DFT results

We ran DFT-r2SCAN on CuBa<sub>2</sub>TeO<sub>6</sub> in I4/mmm and found that its shear modulus μ is 65.1 GPa, its Young's modulus is 165 GPa, its Poisson ratio is 0.27, its ρ is 6.85 g/cm3, its bulk modulus −V(∂P/∂V) is 112 GPa and its universal anisotropy index A^U is 0.67.